the third transition state in the aqueous cleavage of the Sn-O bond of Sn(OH)3-OSn(OH)3 (a cluster model of SnO2) by H3PO4, 3 further explicit waters, etchant at 1 mol/L, a path on which the metal first binds the new group; at this point: Sn-O breaks by B3LYP-D4/C-PCM => d(Sn–O) for the bond to the leaving group 3.356 angstrom, imaginary frequency magnitude 76 1/cm